Computed values

## hexagonal KTaSe₂ [P6₃/mmc]
G0W0 with spin-orbit coupling results
calculated energy band gap: 1.1 eV

## orthorhombic LaSiCN [Cmce]
HSE06 results
formation enthalpy: -0.8 eV per atom

## triclinic Ba₂Pb₆La₄V₅S₂₂ [P1̄]
r²SCAN+rVV10 results
volume per atom: 23 Å3/atom

## Tl4SeCl2 [I-42d]
r²SCAN+rVV10 results
shear modulus: 10 GPa
E-modulus: 26 GPa

## Tc9Al8Ge10 [I4mm]
PBEsol results
shear modulus: 137 GPa
E-modulus: 331 GPa

## orthorhombic CsHfVO₅ [Pna2₁]
r2SCAN results
volume per atom: 17 Å3/atom

## LiCdGaS3 [Cc], start: r²SCAN
GW (G0W0@r²SCAN) results
calculated energy band gap: 4.0 eV

## monoclinic Cs₂PtTe₃ [P2₁/m]
r²SCAN+rVV10 results
energy relative to the most stable decomposition products: 12 meV per atom

## orthorhombic LiCa₂Ge₃ [Pnnm]
PBEsol results
bulk elastic modulus: 48 GPa

## tetragonal Pb₄ZnBeSi₄O₁₄ [P4̄]
r2SCAN results
net spin moment: 0.0 Bohr magnetons per atom

## LiVF6 [P21]
r²SCAN+U+rVV10 results
ρ: 2.91 g/cm^3
energy relative to the most stable decomposition products: 60 meV per atom

## La8Bi7IO32 [P1]
HSE06 results
ρ: 7.51 g/cm^3
energy relative to the most stable decomposition products: 65 meV per atom

## rhombohedral SiTe [R3m]
r2SCAN results
volume per atom: 25 Å3/atom

## orthorhombic ZnBeSi₂N₄ [Pmc2₁]
HSE06 with spin-orbit coupling where it matters results
me*: 0.49 mₑ

## trigonal LuSbBr₃ [P3̄]
vdW-DF3-opt2 results
ρ: 5.32 g/cm^3
energy relative to the most stable decomposition products: 27 meV per atom

## triclinic Ba₄Fe₃V(SO₄)₈ [P1̄]
r²SCAN+U results
remark: the magnetic order is undecided
maximum magnetic moment on an individual atom: 3.49 μ_B
net magnetization: 0.16 T
energy advantage of parallel spin alignment over the best alternative arrangement: -1.1 meV per magnetic atom

## orthorhombic Sr₂BeSb₂ [Pnma]
r²SCAN+rVV10 results
net spin moment: 0.0 Bohr magnetons per atom

## orthorhombic GaTaO₄ [Pbcn], F at an interstitial site
the study of a defect (r²SCAN, against HSE06's band edges) results
defect formation energy E_f (EF at midgap, most favorable chemical potentials): 3.74 eV
mid-gap formation enthalpy ΔHf of the F interstitial (Δμ_F = 0 relative to the element): 0.86 eV

## orthorhombic MgBe₂H₆ [Ibam]
HSE06 results
calculated smallest direct band-gap energy Eg,dir: 6.28 eV

## Zr2SbO2 [I4/mmm]
r2SCAN results
net spin moment: 0.0 Bohr magnetons per atom

## double perovskite Sr₂InSbO₆, (112) facet
r2SCAN results
surface energy σ: 1.4 J m⁻²

## Li6Zn6SbO4(AsO4)5 [P1]
r2SCAN results
volume per atom: 13 Å3/atom

## TaNbC2 [P-6m2]
a learned potential, on a structure that the potential relaxed and DFT didn't results
volume after relaxation with a machine-learning interatomic potential instead of DFT: 11.01 Å3/atom
formation energy from a machine-learning potential on its own relaxed structure without DFT relaxation: -0.596 eV per atom
MLP-predicted formation energy with respect to competing phases for a structure relaxed by the MLP only, without DFT: 137 meV per atom

## hexagonal CsHf₃N₄ [P6̄m2]
r2SCAN results
bulk elastic modulus: 160 GPa

## rhombohedral Os₃IrGaSi₃ [R3]
r²SCAN+rVV10 results
formation enthalpy: -0.3 eV per atom

## monoclinic Nb₂PdS₆ [C2/m]
r²SCAN+rVV10 results
interlayer sliding barrier: 5.28 meV/Å²
interlayer sliding barrier (at the harder gap if there are two): 5.28 meV/Å²

## rhombohedral KTh₂Ga₂Ge₂N₂ [R3̄m]
r²SCAN+rVV10 results
volume per atom: 22 Å3/atom

## triclinic ZnIn₁₀Al₈SiP₂₀ [P1], (2̄12) facet
r²SCAN+rVV10 results
surface energy σ: 1.0 J m⁻²

## LiTiO(AsO4) [Pnma], neutral O vacancy, O-rich
r2SCAN results
E_f: 2.6 eV

## tetragonal HfGa₂Al [P4/mmm], (212) facet
r2SCAN results
surface energy σ: 1.0 J m⁻²

## rhombohedral Pd₇Te₂ [R3̄]
LDA results
formation enthalpy: -0.2 eV per atom

## ScZr2Al [P4/mmm]
r2SCAN results
shear modulus: 48 GPa
E-modulus: 122 GPa